Pb₂CdO₂I₂ (space group C2/m, #12) by r2SCAN+rVV10 => average bond length from I to its 2 closest atoms 3.065 Å
ScClI₂ (space group C2/m, #12) by HSE06+D3 => average bond length from I to its 2 closest atoms 2.879 Å
Cs₂Pb₂I₂Cl₃Br (space group Amm2, #38) by r²SCAN => average bond length from I to its 2 closest atoms 3.192 Å
Fr₂Na₃I₂Cl₃ (space group Cm, #8) by GGA-PBEsol => average bond length from I to its 2 closest atoms 3.066 Å, average bond length from Cl to its 2 closest atoms 2.754 Å